- 5-fold site on the ScF<sub>3</sub>(100) surface, top Sc atom (originally bonded to 5 F) carrying 2 PMe3, 1.62 nm² cell: r2SCAN+rVV10 (remark: a state may be metastable; includes a rearrangement of the surface) Bader charge of the Sc atom 2.13 e, total Bader charge of the ligands 0.33 e, outward displacement of the Sc atom 1.38 Å, length of the Sc atom's shortest bond to the surface 2.05 Å, number of the Sc atom's remaining bonds to the surface 5